- bare (110) face of NiAl, intact adsorbed CF2, θ = 1.08 nm⁻²: r²SCAN on r²SCAN+rVV10 geometries (remark: at best metastable, as a reacted form is lower) work function (WF) of the surface with the adsorbed species 4.75 eV